Within DFT-r2SCAN, a neutral C monovacancy (site 2 of 3) in Ge₄Si₅C₃ (P3m1) (36-atom supercell, referenced to the pure elements) is found to have a formation energy of 1.28 eV.
A neutral Zr monovacancy in Zr₃PdNiCuAl₃ (P6̄) (27-atom supercell, referenced to the pure elements) was studied in DFT-PBEsol, where its formation energy equals 3.48 eV.
A neutral Fe-on-Ni antisite (next to 4 B, 5 Fe and 6 Ni) in Fe₅Ni₃B₄ (Amm2) (36 atoms per supercell) was studied in DFT-HSE06, where its average DOS within approximately ±0.4 eV of the Fermi level equals 0.300 states/eV per atom, its spin polarization around the Fermi energy equals -29.52 %, its net spin magnetic moment per cell equals 44.38 μB and its maximum local spin moment equals 3.052 μB.
Within DFT (LDA), Mn₂FeB₂ (P4/mbm) is found to have an average DOS within approximately ±0.4 eV of the Fermi level of 0.703 states/eV per atom, a spin polarization around the Fermi energy of 22.43 % and a maximum local spin moment of 2.066 μB.
The neutral H interstitial in Mg₁₀LaPd₂ (P1̄) (26-atom supercell, referenced to the pure elements) was studied in PET-OMAD-S (machine-learned potential), where its formation energy equals -0.44 eV.
Ti6WO12 (R-3) was studied in MACE-MPA-0 (machine-learned potential), where its elastic modulus C44 equals 67.49 GPa, its Poisson's ratio (Hill) equals 0.369, its polycrystalline longitudinal elastic wave velocity vl equals 6.806 km/s, its isotropic aggregate VS equals 3.101 km/s and its θD^el equals 472.0 K.
Ti₅NbRu₆ (Immm) was studied in DFT-PBEsol, where its average DOS within approximately ±0.4 eV of the Fermi level equals 0.474 states/eV per atom, its polycrystalline shear modulus in the Voigt-Reuss-Hill approximation equals 113.2 GPa, its modulus of elasticity (Hill average) equals 293.4 GPa, its Poisson's ratio (Hill) equals 0.295, its polycrystalline longitudinal elastic wave velocity vl equals 6.565 km/s and its isotropic aggregate VS equals 3.538 km/s.
La substituting for Ba in Ba2OsHO6 (Cm) (1 in 10) was studied in DFT-r2SCAN (remark: not the ground state), where its net spin magnetic moment per cell equals 6 μB and its maximum local spin moment equals 0.656 μB.
Within HISS, K₂MnHgCl₆ (110) (P1̄) (film 3.6 angstroms in thickness) (remark: not the ground state) is found to have a valence band maximum below the vacuum level of 6.68 eV.
A sheet of Sn5S2Se8 (C2/m) (1 layer) was studied in HSE06+D3, where its electron affinity χ equals 4.99 eV.
Ba₆IrPt (112̄0) (R3̄) (film 11.4 angstroms in thickness) was studied in DFT-PBEsol, where its workfunction equals 2.24 eV.
NiAs-type cobalt monoantimonide (112̄0) (P6₃/mmc) (film 7.6 angstroms in thickness) was studied in PBEsol+DMFT, where its largest lasting magnetic moment of any d shell in the paramagnetic regime equals 0.490 μB, its highest instantaneous on-site magnetic moment of the d electrons equals 1.444 μB and its m*/m_band equals 1.567.
Within DFT-r2SCAN, Mn-site Zn (10-fold site) in MnRhBi₃ (C2/m) (substitution level 1/6) is found to have an a of 8.862 Å, a b of 14.01 Å, a c-axis lattice parameter of 4.155 Å, a ⟨dNN⟩ (dopant site, 2-fold coordination) of 2.534 Å and a per-atom volume change ΔV/V0 of -0.188 %.
In substituting for Ge (site 7 of 9) in Sn4Ge9Si3 (P1) (1 in 18) was studied in N12 (remark: doubtful), where its ΔE_sub equals 0.74 eV.
Within DFT-r2SCAN, Sr₂Ir₂Si₅Ge (Amm2) is found to have a calculated band-gap energy of 0.00 eV.
Zn substituting for Ge (9-fold site) in BaPd6Ge4 (P-6m2) (1 in 12) was studied in DFT-r2SCAN, where its ΔE_sub equals -0.05 eV.